Calculated properties

Within r2SCAN+rVV10, Mg,W-codoped polar orthorhombic HfO2 (Pca2₁) with 6.25% Mg and 6.25% W on the cation sites (zero external stress, random alloy modelled by one Hf28Mg2W2O64 SQS) is found to have a mean static permittivity (at fixed strain) of 21.9, a static permittivity along the long axis a (at fixed strain) of 19.3, a static permittivity along b (at fixed strain) of 23.7 and a static permittivity along the polar axis c (at fixed strain) of 22.8.

The reaction Ge-O-H* + SiMe3(NMe2) → Ge-O-SiMe3* + HNMe2 (next cycle's ligand exchange; following O-H* + GeCl4 → O-GeCl3* + HCl and then O-GeCl3* + H2O → O-GeCl2(OH)* + HCl and then O-GeCl2(OH)* + H2O → O-GeCl(OH)2* + HCl and then O-GeCl(OH)2* + H2O → O-Ge(OH)3* + HCl; the grafted Ge is bonded to one O of the surface) on (101)-oriented alpha-cristobalite SiO2 with a silanol number of 4.9 OH/nm2 (all single silanols) (cell area 1.63 nm²) was studied in RPBE//r2SCAN+rVV10 (remark: not checked against measurements), where its adsorption energy before reaction (negative if bound) equals 0.00 eV, its reaction energy (from the separated reactants to the separated products) equals -0.50 eV, its reaction energy (from the separated reactants to the adsorbed products, before desorption) equals -0.35 eV and its desorption energy of the gaseous product equals -0.15 eV.

Within PBEsol ΔSCF on r2SCAN+rVV10 geometries, a B atom (in B2H5; bonded to 4 H and B) of the adsorbed product of the step B2H6 → H* + B2H5* (B2H6 dissociates at its B-H bond) on bare W(110) (coverage 0.88 per nm²) (remark: its lab check passed, but had no case like this; the product may have lower forms) is found to have a core-level B 1s binding energy (from the Fermi level, calibrated to one measured line) of 188.58 eV.

A Si atom (bonded to 2 O at 1.63 to 1.69 Å and 1 C at 2.15 Å; 2.6 Å from the defect's centre; 1.5 Å into the amorphous SiO2 from the interface) at interstitial C (charge 0; 0.9 Å into the 4H-SiC from the interface) in a stack of SiO2/4H-SiC(1-100) interface was studied in DFT-HSE06 (remark: one small model of the interface; includes a wider rearrangement of the stack; atoms move off their sites), where its intrinsic-atomic-orbital (IAO) charge of Si (ground state) equals 0.84 e.

Within DFT-r2SCAN, a defect pair of Sn incorporated on the Hf sublattice and C incorporated on the O sublattice (Sn_Hf–C_O) in baddeleyite-type HfO2 (at the O site with 3 Hf neighbors (average distance 2.08 Å), spin moment 1 μB in the +3 charge state and 0 μB in the +2 charge state) (remark: it has rearranged away from the named sites; one charge is never the lowest (negative U); such barriers missed their lab check, and real ones can be far lower) is found to have a classical capture barrier from the configuration-coordinate curves (electron capture at charge +3) of 0.71 eV and a Marcus capture barrier (electron capture at charge +3) of 0.75 eV.

Within PBEsol ΔSCF on r2SCAN+rVV10 geometries, a Si atom (bonded to N and 3 C) of intact adsorbed SiMe3(NMe2) on C-type (bixbyite) In2O3(111) without adsorbates (adsorption density 0.56 nm⁻²) (remark: its lab check passed, but had no case like this) is found to have a core-level Si 2p3/2 binding energy (from the vacuum level of the adsorbate-free surface, calibrated to one measured line) of 106.24 eV.

O diffusion along the Σ19 (331)[1-10] symmetric tilt grain boundary in fcc Cu was studied in DFT-PBEsol (remark: the same calculation in r2SCAN missed its lab check), where its segregation energy from its most stable site in bulk Cu (negative if bound) equals -1.11 eV.

Within HSE06 on r2SCAN geometries, a Ga atom (bonded to 4 O and 1 H; to 4 O without the defect; 1.91 Å from the defect) at interstitial H (charge -1; as H on metal; nearest metals In at 1.8 Å, Ga at 1.9 Å, Ga at 2.3 Å, In at 2.6 Å and Ga at 3.7 Å) in amorphous In-Ga-Zn oxide (In:Ga:Zn = 3:2:1) (remark: such values missed their lab check; a learned potential made the glass; usually not the lowest form at this charge; includes a lasting rearrangement of the glass) is found to have a quadrupole coupling C_Q of ⁷¹Ga of -10.4 MHz.

A C atom (in C4H13NSi2; bonded to 3 H and Si; one of 4 alike) of reacted SiMe3(NHSiMe3) (split into C4H13NSi2 (on Ir) and 2 × CH3 (on Ir)) on pristine Ir(111) (adsorption density 0.98 nm⁻²) was studied in RPBE ΔSCF on r2SCAN+rVV10 geometries (remark: not checked against measurements; other products may be lower; a charge-transfer final state, so the main line may lie higher), where its core-level C 1s binding-energy shift (relative to C bonded to 3 H and Si in gaseous SiMe3(NHSiMe3), after adding the adsorbate-free surface's work function) equals -0.13 eV.

Within PBE0-D3(BJ)//ωB97X-D3(BJ), the gas-phase dissociative electron attachment e⁻ + YCl2(NMe2) → YCl2⁻ + NMe2 (remark: not checked against measurements) is found to have a thermochemical threshold energy at 0 K of 2.31 eV.

Within r2SCAN ΔSCF, an O atom (neighbours Ga at 1.84 Å (which has 4 O), Ga at 1.86 Å (5 O), Ga at 1.93 Å (4 O); 2.46 Å from the defect) at an O vacancy with two H 3.9 and 4.1 Å away (charge 0; as two H on metals; the missing O was bonded to 3 Ga; the metals nearest to the vacant site are Ga at 2.1 Å, Ga at 2.1 Å, Ga at 2.8 Å, Ga at 2.9 Å and Ga at 2.9 Å) in a-InGaO (In:Ga = 1:5) (remark: not checked against measurements; a learned potential made the glass; includes a lasting rearrangement of the glass) is found to have a core-level O 1s binding-energy shift (relative to its element's mean in the defect-free film) of -0.29 eV.

An O atom (neighbours In at 2.06 Å (which has 5 O), In at 2.11 Å (5 O), In at 2.15 Å (5 O)) in amorphous In-Ga oxide (In:Ga = 2:1) (defect-free, quenched sample 6, 1 eV broadening, energy scale calibrated to ZnO's measured peak) was studied in r2SCAN with a full core hole (remark: not checked against measurements; a learned potential made the glass), where its peak cross-section of the O K-edge absorption (1st of 2 peaks) equals 1.07 Mb and its peak cross-section of the O K-edge absorption (2nd of 2 peaks) equals 0.61 Mb.

gaseous SnMe3(NEt2) (name: (diethylamido)trimethyltin) was studied in binary-encounter-Bethe (BEB) theory on G0W0 levels//ωB97X-D3(BJ) (remark: this method missed its lab check), where its peak total electron-impact ionization cross section equals 28.8 Å².

Within RPBE, a Sb monomer on Rh(100) (remark: the same calculation in r2SCAN+rVV10 missed its lab check on barriers) is found to have a hopping diffusion barrier in the easiest direction of 0.943 eV and a barrier for exchange with a surface atom of 1.438 eV.

Al on the N site (Al_N) in w-AlN (charge state +4) was studied in DFT-r2SCAN (remark: metastable, as the same atoms form a lower defect), where its Bader charge of Al (one atom 0.8 Å from the defect's centre) equals 1.23 e, its Bader charge of Al (mean over 2 atoms 2.1 Å from the defect's centre) equals 2.25 e, its Bader charge of N (mean over 2 atoms 2.4 Å from the defect's centre) equals -2.47 e, its Bader charge of N (mean over 2 atoms 2.5 Å from the defect's centre) equals -2.44 e, its Bader charge of Al (one atom 2.5 Å from the defect's centre) equals 2.38 e and its Bader charge of Al (one atom 2.9 Å from the defect's centre) equals 2.25 e.

A surface Co atom (bonded to 9 Co, and to W of the adsorbate; 0.2 Å below the adsorbate-free surface's top heavy atom) beside reacted WCl6 (split into Cl4W (on Co) and 2 × Cl (on Co)) on pristine Co(0001) (adsorption density 1.19 nm⁻²) was studied in PBEsol ΔSCF on r2SCAN+rVV10 geometries (remark: its lab check passed, but had no case like this; its calibration, in a metal, may not carry over; other products may be lower; about the mean of a spin-split line), where its core-level Co 2p3/2 binding energy (from the Fermi level, calibrated to one measured line) equals 778.68 eV.

Within PBEsol ΔSCF on r2SCAN+rVV10 geometries, a C atom (bonded to O and 2 C, and to Ru of the surface; one of 2 alike) of intact adsorbed acetylacetone (enol) on bare Ru(0001) (coverage 0.99 per nm²) (remark: not checked against measurements) is found to have a core-level C 1s binding-energy shift (relative to C bonded to O and 2 C in gaseous Hacac, C-O 1.25 Å, C-C 1.43 to 1.50 Å, after adding the adsorbate-free surface's work function) of -1.57 eV.

The reaction Ga-O + NH3 → Ga-NH2 + H-O of one molecule with one Ga-O bond in vitreous Ga2O3 (one representative bond, d(Ga–O) = 1.84 Å, forming ∠Ga–O–Ga = 114° and 114°, attacked Ga bound to 4 O, leaving O to 3 Ga) was studied in transition-state theory on r2SCAN+rVV10 (remark: not checked against measurements; a learned potential made the glass; other bonds change too; includes the molecule's move from another atom, where it may react more easily; the attacked bond doesn't fully break; no tunnelling or back reaction), where its log10 of the prefactor in s⁻¹ (including the zero-point term, 25 °C) equals 15.3, its log10 of the prefactor in s⁻¹ (including the zero-point term, 400 °C) equals 14.2 and its log10 of the prefactor in s⁻¹ (including the zero-point term, 900 °C) equals 13.9.

Within HSE06 + transition-state theory with r2SCAN prefactors, interstitial H in amorphous In-Ga oxide (In:Ga = 3:1) (180-atom sample no. 4) (remark: a learned potential made the glass; the activation energy is too high, to judge by measurements; corrected for the glass's own relaxation) is found to have a log10 of the diffusivity's Arrhenius prefactor in cm²/s (charge +1, 100 to 400 °C) of -2.0.

Within r2SCAN+rVV10, a bilayer of α-In2Se3-type In2S3 (fourfold side up) on α-In2Se3-type In2S3 (fourfold side down) in AbBcA AcBbA stacking (P_⊥ = 4 GPa, sites bottom → top, anions uppercase) (remark: not checked against measurements; a layer's own planes slip at some shifts, so it may keep its form only by symmetry) is found to have an energy (enthalpy) relative to AbBcA BaCcB stacking of 334.66 meV per unit cell and an interlayer spacing between the facing atomic planes of 3.286 Å.

An O atom (bonded to 4 In; to 3 In without the defect; 2.74 Å from the defect) at interstitial H (charge -1; as H on metal; nearest metals In at 1.8 Å, Zn at 1.9 Å, In at 2.8 Å, Zn at 2.9 Å and In at 2.9 Å) in a-InZnO (In:Zn = 5:1) was studied in DFT-r2SCAN (remark: not checked against measurements; a learned potential made the glass; usually not the lowest form at this charge; without the cell's charged background, about 0.2 eV higher per unit of positive charge; with the core hole its sign may differ), where its initial-state O 1s binding-energy shift (relative to its element's mean in the defect-free film) equals -0.57 eV and its initial-state O 1s binding-energy shift (relative to the same atom without the defect) equals -0.36 eV.

Within r2SCAN with a full core hole, an O atom (neighbours Zn at 1.95 Å (which has 4 O), Zn at 1.96 Å (5 O), In at 2.21 Å (6 O), In at 2.28 Å (6 O)) in amorphous InGaZnO4 of low density (5.53 g/cm³) (defect-free, quenched sample 8, 1 eV broadening, energy scale calibrated to ZnO's measured peak) (remark: not checked against measurements; a learned potential made the glass) is found to have a peak cross-section of the O K-edge absorption (1st of 2 peaks) of 0.97 Mb and a peak cross-section of the O K-edge absorption (2nd of 2 peaks) of 0.74 Mb.

AlP (F-43m) with Te on 3.12% of the P sites (7.6×10²⁰ cm⁻³) (periodic array of neutral dopants, at the undoped r2SCAN lattice, no spin-orbit coupling) was studied in DFT-r2SCAN (remark: not checked against measurements), where its Fermi level above the conduction band edge (undoped host with as many electrons in jellium) equals 0.353 eV.

Within PBE0-D3(BJ)//ωB97X-D3(BJ), the gas-phase dissociation MnEt(CO)5 → MnEt(CO)4 + CO (remark: not checked against measurements) is found to have a bond dissociation energy at 0 K of 1.05 eV.